[HSE06] monoclinic hafnium oxide (P2₁/c, #14), defect pair of an In dopant on a Hf site and a Nb dopant on a Hf site, charge -1, spin 1/2, about C1 symmetry, nucleus: Hf with 7 O at 2.04 to 2.24 Å, 4.05 Å from the atom with the most spin (remark: hardly checked against measurements for such a metal; the isotropic part lacks core polarization): smallest-magnitude principal value of the ¹⁷⁷Hf hyperfine tensor = 4.24 MHz, ¹⁷⁷Hf HFC principal value A_ii (second largest in magnitude) = 4.35 MHz, ¹⁷⁷Hf principal hyperfine coupling constant (largest in magnitude) = 5.77 MHz